First-principles data

Crystal, Space group, Theory, Formation energy [eV/atom]
KGeF₃, "P2₁/m, No. 11", GGA-PBEsol, -2.47